{"formula": "aqueous [Pd(OH)₅(H₂O)]⁻ ion", "case": "S = 0 state in an octahedral environment", "xc": "B3LYP-D4/C-PCM with no outer waters", "smallest Pd–O bond length to a hydroxido ligand [Å]": 1.942, "longest Pd–OH bond length [Å]": 2.004, "palladium–water bond length [Å]": 2.124}